compound  symmetry  system  method  mean density of states in a window of roughly ±0.2 eV centred on EF [states/eV per atom]
SnMo₃Te₈  #6  two-dimensional structure, 2 layers  r2SCAN+rVV10  0.412